Q: What does HSE06 give for a W-on-Zr substitution in monoclinic ZrO2 (charge -1, spin 3/2, about C1 symmetry, nucleus: Zr with 7 O at 2.05 to 2.27 Å, 3.18 Å from the atom with the most spin) (remark: hardly checked against measurements for such a metal; the isotropic part is numerically unsure by about 3 MHz; the isotropic part lacks core polarization)?
A: The principal ⁹¹Zr hyperfine value (smallest in size) is -3.53 MHz, the principal ⁹¹Zr hyperfine value (middle in size) is -3.74 MHz and the principal ⁹¹Zr hyperfine value (largest in size) is -4.32 MHz.

Q: What does HSE06 give for a Co-on-Hf substitution in ordered Hf0.5Zr0.5O2 in Pc (polar orthorhombic phase, Hf and Zr in alternate (001) planes, charge -1, spin 2, about C1 symmetry, nucleus: Zr with 7 O at 2.00 to 2.29 Å, 3.54 Å from the atom with the most spin) (remark: hardly checked against measurements for such a metal; the isotropic part is numerically unsure by about 3 MHz; the isotropic part lacks core polarization)?
A: The principal ⁹¹Zr hyperfine value (smallest in size) is -1.25 MHz, the principal ⁹¹Zr hyperfine value (middle in size) is -1.71 MHz and the principal ⁹¹Zr hyperfine value (largest in size) is -2.66 MHz.